Simulation summary

4H-silicon carbide, interstitial K diffusion, path: the lowest for long-range travel within one plane, charge +1 by DFT-r2SCAN (remark: depends on the cell's size; not checked against measurements) -> lowest principal value of the elastic dipole difference, saddle point minus orientation-averaged ground state (positive = expansive) -5.3 eV, ΔP_2 (ΔP_1 ≤ ΔP_2 ≤ ΔP_3), principal values of the saddle-point elastic dipole minus the orientation-averaged ground-state dipole, positive = expansive -3.9 eV, highest principal value of the activation elastic dipole tensor (saddle point minus orientation-averaged ground state, positive for expansion) 11.1 eV
Zr4Al3 in P6/mmm, Zr on Al's site paired with interstitial Al, lowest such form found by PBEsol + dilute-defect thermodynamics (remark: not checked against measurements) -> E_f^eff (300 °C, stoichiometric) 4.66 eV, apparent activation energy of defect formation at 300 °C for a 0.2 at.% Al excess 5.27 eV, apparent activation energy of defect formation at 300 °C for a 0.2 at.% Zr excess 4.06 eV